Simulation summary

We ran r²SCAN on NbHf₂C₃ (P-3m1) (+1.6% uniaxial deformation along [0001]) and found that its lattice constant a is 3.230 angstrom, its c-axis length is 8.071 angstrom, its density is 11.07 g/cm^3, its mean nearest-neighbour distance is 2.290 angstrom, its minimum distance from Nb to its nearest neighbors is 2.271 angstrom and its first-shell Nb bond distance (max.) is 2.271 angstrom.
We ran r²SCAN on Al₃MoSc₂ (R-3m) and found that its lattice constant a is 5.355 angstrom, its c-axis length is 13.08 angstrom, its density is 4.093 g/cm^3 and its mean nearest-neighbour distance is 2.809 angstrom.
We ran r²SCAN+rVV10 on HfSn₂SiO₆ (R3) (biaxially strained by -3% in the (0001) plane) and found that its lattice constant a is 4.913 angstrom, its c-axis length is 20.98 angstrom, its density is 6.133 g/cm^3, its mean nearest-neighbour distance is 1.876 angstrom, its minimum distance from Sn to its nearest neighbors is 2.110 angstrom and its first-shell Sn bond distance (max.) is 2.115 angstrom.
We ran HSE06 on ScLuB₂O₆ (R-3) (+0.5% uniaxial deformation along [0001]) and found that its lattice constant a is 4.829 angstrom, its c-axis length is 15.89 angstrom, its density is 5.239 g/cm^3, its mean nearest-neighbour distance is 1.537 angstrom, its minimum distance from Sc to its nearest neighbors is 2.123 angstrom and its first-shell Sc bond distance (max.) is 2.123 angstrom.